Calculated properties

## Ti$_3$AlC$_2$(0001) (P6$_3$/mmc) grown on AlN(0001)A (P6$_3$mc)
r2SCAN+rVV10 results
remark: this method failed a lab check: work of separation
separation work: 4.42 J m⁻²

## Sc$_2$Si$_2$O$_7$(110) (C2/m) grown on In$_2$Si$_2$O$_7$(110) (C2/m)
r2SCAN+rVV10 results
separation work: 2.43 J m⁻²
shortest interatomic distance across the interface: 2.09 Å
interface dipole barrier: 0.0221 eV

## Na7CuTa4Sb4O24 [P-4], (201) surface
r2SCAN results
remark: may be polar
γ$_{surf}$: 1.34 J m⁻²

## Mg$_8$S$_7$Te [F$\bar{4}$3m, no. 216]
r2SCAN results
formation energy per atom: -1.54 eV per atom

## CaZrO$_3$(010) (Pnma) grown on Bi$_2$OS$_2$(001) (P4/nmm)
r2SCAN+rVV10 results
separation work: 1.15 J m⁻²
shortest interatomic distance across the interface: 2.78 Å
interface dipole barrier: -0.435 eV

## Fm-3m Li2S(110) on Ibam SiSe2(010)
r2SCAN+rVV10 with HSE06 band edges results
valence-band offset (film minus the substrate): 0.286 eV
conduction-band offset (film minus the substrate): 1.95 eV

## KF(100) (Fm$\bar{3}$m) grown on RbTbS$_2$(10$\bar{1}$4) (R$\bar{3}$m)
r2SCAN+rVV10 results
separation work: 0.420 J m⁻²
shortest interatomic distance across the interface: 2.25 Å
interface dipole barrier: -1.79 eV

## NaCl-type NPa
r2SCAN results
misfit strain for the best symmetry-preserving match to ZnO(0001): 6.8 %
minimum matching area on ZnO(0001) within 2% lattice mismatch: 109 Å²
epitaxial strain on ZnO(0001) (best simple symmetry-preserving lattice match): 7.5 %
strain ε at the optimal simple lattice match with ZnO(0001): 7.5 %

## Ge/Si$_{1-x}$Ge$_x$ (x = 0.3125) heterostructure, strained to Si$_{0.75}$Ge$_{0.25}$ (001)
HSE06 + SOC results
conduction-band offset (second layer minus the first layer): -0.294 eV
valence-band offset (first layer minus the second layer): 0.720 eV
calculated energy gap of the first layer: 0.583 eV
calculated energy gap of the second layer: 1.01 eV

## InP(110) (F$\bar{4}$3m) grown on RbH(110) (Fm$\bar{3}$m), fit 2
r2SCAN+rVV10 results
separation work: 1.15 J m⁻²
shortest interatomic distance across the interface: 1.87 Å
interface dipole barrier: 3.23 eV

## CdHg$_3$O$_{16}$PbSn$_3$Zn$_4$ (010) [P2, no. 3]
r2SCAN results
γ$_{surf}$: 0.67 J m⁻²

## PtCoO$_2$(0001) (R$\bar{3}$m) grown on Ca$_4$Bi$_2$O(001) (I4/mmm)
r2SCAN+rVV10 results
remark: this method failed a lab check: work of separation
separation work: 2.76 J m⁻²